DFT results

formula; space group; case; functional; remark; result
(110) V3Rh7 surface; No. 12; film thickness 14.5 Å; DFT (r2SCAN); -; surface energy 2.74 J/m²
Cu2HgSnS3Te; No. 8; arsenic atom occupying a sulfur lattice site (As(S)) (site 2 of 2), substituted fraction x = 1/12; DFT (PBEsol); -; substitution energy 0.93 eV
Pt4Ti3PdSi2Ge2; No. 107; -; DFT (r2SCAN); -; "density of states within about 0.4 eV of the Fermi level 0.459 states/eV per atom; energy of mixing from Pt2Pd2SiGe and Pt2Ti2SiGe in the P4mm structure 35.49 meV/atom"
(010) Ba2SiO2S2 surface; No. 11; film thickness 15.1 Å; HSE12s; -; electron affinity 1.74 eV
(11-20) BaPt2In surface; No. 194; film thickness 11.6 Å; MACE-MPA-0 (machine-learned potential); -; surface energy 0.76 J/m²
HfTi2Ge2; No. 127; -; DFT (PBEsol); -; "density of states within about 0.2 eV of the Fermi level 0.762 states/eV per atom; shear modulus (Hill average) 92.54 GPa; Young's modulus (Hill average) 227.8 GPa; elastic constant C11 298.3 GPa; elastic constant C12 70.36 GPa; elastic constant C13 85.09 GPa"
Ca3La2; No. 166; neutral hydrogen interstitial (H(i)), simulation box of 35 atoms; r2SCAN+SOC; -; density of states within about 0.4 eV of the Fermi level 1.237 states/eV per atom
Hf2ZrTiN4; P4/mmm; C substituting for N (next to 4 Hf and 2 Zr), 1 in 16; DFT (r2SCAN); -; "lattice constant a 4.493 Å; lattice constant c 4.495 Å; mean distance from the doped site to its 6 nearest neighbours 2.231 Å; change in volume per atom 0.588 %"
(100) Ba2CdB2O6 surface; No. 12; film thickness 4.2 Å; hybrid DFT (HSE06); -; ionization potential 4.68 eV
(100) Ca4Sb2N surface; No. 139; film thickness 7.1 Å; DFT (PBEsol); -; surface energy 0.83 J/m²
(100) ordered In0.8Ga0.2N surface; No. 44; film thickness 6.9 Å; hybrid DFT (HSE06); -; surface energy 1.46 J/m²
Co7Pd; No. 187; neutral hydrogen interstitial (H(i)), 24-atom simulation cell, Co-rich chemical potentials; DFT (r2SCAN); -; defect formation energy 0.20 eV
diindium tritelluride (In2Te3); No. 167; (10-11) slab, film thickness 9.2 Å; DFT (PBEsol); -; electron affinity 4.83 eV
Zr2CoNiSi2; Pmc21; -; DFT (PBEsol); -; theoretical band gap 0.00 eV
HfP2O6F2; No. 164; -; SevenNet-l3i5+D3(BJ) (machine-learned potential); -; bulk modulus 37 GPa
Nb3Mo5; Im-3m; neutral Mo vacancy (next to 2 Mo and 6 Nb), 32-atom cell; DFT (r2SCAN); -; density of states within about 0.4 eV of the Fermi level 0.647 states/eV per atom
MoAl5; No. 182; tin atom occupying an aluminum lattice site (Sn(Al)) (site 2 of 3), substituted fraction x = 1/30; TM; -; density of states within about 0.4 eV of the Fermi level 0.203 states/eV per atom
Sr2UCuAgS5; No. 8; -; DFT (PBEsol); -; "largest spin moment on one atom 1.962 μB; energy of mixing from Sr2UCu2S5 and Sr2UAg2S5 in the C2/m structure 6.707 meV/atom"
LaSc2Ni; P4/mmm; -; DFT (r2SCAN); -; volume 22.9 Å³ per atom
(10-10) Nb3W2Mo4 surface; No. 164; film thickness 15.5 Å; hybrid DFT (HSE06); doubtful: it includes the strain energy of another functional's geometry; surface energy 3.40 J/m²
(110) YLuS3 surface; No. 63; film thickness 3.6 Å; hybrid DFT (HSE06); -; "mean distance to the nearest neighbour 2.560 Å; distance between the film's outermost nuclei 2.487 Å; shortest distance between two atoms 2.545 Å"
Ti6Bi2N; No. 164; -; r2SCAN+rVV10+SOC; -; energy of formation -0.61 eV per atom
RuPtNi2Al4; No. 99; -; SCAN+rVV10; -; density of states within about 0.2 eV of the Fermi level 0.371 states/eV per atom
MgCr2Te4; No. 227; -; PBEsol+DMFT; -; "largest lasting moment of a d shell in the paramagnet 3.434 μB; largest instantaneous moment of a d shell 3.624 μB"